We ran r2SCAN on Ge at the Σ11 (332)[1-10] symmetric tilt grain boundary in bcc Mo (one solute atom per 0.93 nm²) (remark: this method missed its lab check) and found that its minimum segregation energy over all sites, relative to a substitutional site in bulk Mo (negative if bound) is -0.73 eV.